Calculated properties

With hybrid DFT (HSE06), we obtain for C14 Laves phase NbFe2 (space group P63/mmc, No. 194) a spin moment per Nb atom of 0.58 μ_B and a spin moment per Fe atom of 3.09 μ_B.

Calculations on A15 Nb3Au with DFT (PBEsol) yield a spin moment per Nb atom of 0.00 μ_B.

With optB86b-vdW, we obtain for C15 NbCr2 (space group Fd-3m, No. 227) a spin moment per Nb atom of 0.00 μ_B and a spin moment per Cr atom of 0.00 μ_B.

With vdW-DF3-opt2, we obtain for hexagonal Nb-Mn compound NbMn2 (space group P63/mmc, No. 194) a spin moment per Nb atom of 0.01 μ_B and a spin moment per Mn atom of 0.59 μ_B.

With B3LYP, we obtain for A15 triniobium aluminide (space group Pm-3n, No. 223) a spin moment per Nb atom of 0.00 μ_B.

Calculations on hexagonal Nb-Co compound NbCo3 (space group P63mc, No. 186) with LAK yield a spin moment per Nb atom of 0.58 μ_B and a spin moment per Co atom of 2.15 μ_B.

With MS2, we obtain for cubic Laves phase NbCo2 a spin moment per Nb atom of 0.00 μ_B and a spin moment per Co atom of 1.05 μ_B.

Calculations on GaNb4S8 (space group F-43m) with DFT-LDA yield a spin moment per Nb atom of 0.00 μ_B.

With optB88-vdW, we obtain for cubic niobium iron antimonide (space group F-43m, No. 216) a spin moment per Nb atom of 0.00 μ_B and a spin moment per Fe atom of 0.00 μ_B.